With r2SCAN+rVV10, we obtain for orthorhombic Ag2GeS2Se (#36) an average volume per atom of 23.1 A^3/atom.
With r2SCAN+rVV10, we obtain for orthorhombic germanium(II) sulfide a computed energy gap of a single layer in vacuum of 1.97 eV.